Simulation summary

LDA gives Zn at the Ni position (Zn_{Ni}) in LaNi₂Al₅ (space group Immm, No. 71) (1 of 8 replaced) (remark: doubtful: it includes the strain energy of another functional's geometry) a substitution energy E_sub of 1.31 eV.

LDA gives I at the Se position (I_{Se}) (next to 6 Bi) in Bi₅SbSe₂Te₇ (space group P1, No. 1) (1 of 4 replaced) (remark: doubtful: it includes the strain energy of another functional's geometry) a substitution energy E_sub of 0.15 eV.

PET-OMAD-S (machine-learned potential) predicts that Sn substituting for In (6-fold site) in CsIn3 (space group F222) (1 in 18) has a substitution energy E_sub of 0.09 eV.

PBEsol gives Ru substituting for Si in cubic CaSiO3 perovskite (space group Pm-3m) (1 in 7) a substitution energy E_sub of 6.73 eV.